First-principles data

compound	symmetry	case	theory	remark	E_seg per P atom (bulk → relaxed cleavage surface, negative values weaken cohesion) [eV]	relative change in relaxed W_sep vs. the pure crystal [%]	relaxed W_sep (total for the two surfaces) [J/m^2]
cobalt disilicide	Fm3̄m	brittle cleavage along a (111) sheet of P solutes occupying Si lattice sites, fluorite lattice, P sheet at 2.05 per nm² = 1 per 4 2D primitive cells, neutral cell, interplanar spacing at the cut 1.53 Å, Si termination on both cleaved faces	PBEsol on rescaled r2SCAN geometries	not checked against measurements	-0.74	-7.1	3.18